[r2SCAN-D4/SMD//B3LYP-D4] wet-etch step in which HF and H3O⁺ in water jointly break the Ge-O bond of the GeO2 cluster model GeCl2(OH)-OGeH3, 3 further explicit waters, etchant at 1 mol/L, its parts already together, associative path (remark: this method missed its lab check; the change with temperature is unreliable): decadic logarithm of the Eyring–Polanyi rate per bond in s⁻¹ at 80 °C with the pre-formed etchant complex at 1 mol dm⁻³ = 5.3
[PBE0-D3(BJ)/SMD//B3LYP-D4] aqueous reaction Si(OH)3-NH2 + F⁻ (Si–N cleavage, SiN_x cluster model), no further explicit waters, etchant at 1 mol/L, associative path (remark: this method missed its lab check; the change with temperature is unreliable; with so few waters the separated reactants lie too high, so the etchant seems too reactive; ωB97M-V's Si-N barriers are far below those from measured etch rates): log10 of the pseudo-first-order Eyring rate constant per bond in s⁻¹ at 80 °C and 1 mol/L etchant = 3.7
[DLPNO-CCSD(T)/CBS//B3LYP-D4 plus ωB97M-V/SMD solvation] aqueous reaction SiF3-NHSiH3 + F⁻ (Si–N cleavage, SiN_x cluster model), 3 further explicit waters, etchant at 1 mol/L, associative path (remark: this method missed its lab check; the change with temperature is unreliable; ωB97M-V's Si-N barriers are far below those from measured etch rates): log10 of the pseudo-first-order Eyring rate constant per bond in s⁻¹ at 80 °C and 1 mol/L etchant = 3.9
[r2SCAN-D4/SMD//B3LYP-D4] aqueous cleavage of the Si-O bond of Si(CH(CH3)2)(OH)2-OSiH3 (a cluster model of a low-k film or a silane's monolayer) by HF with H3O⁺, 3 further explicit waters, etchant at 1 mol/L, its parts already together, associative path (remark: this method missed its lab check; the change with temperature is unreliable): decadic logarithm of the Eyring–Polanyi rate per bond in s⁻¹ at 80 °C with the pre-formed etchant complex at 1 mol dm⁻³ = 1.6